DFT results

compound  symmetry  functional  shear modulus G [GPa]  elastic modulus [GPa]
HgCd2S3  Cc  r2SCAN+rVV10  15  42
Ca2SF2  #164  DFT-r2SCAN  43  108
full-Heusler Fe2NbGa  #225  DFT-r2SCAN  89  223
Y3C  #71  DFT-r2SCAN  38  94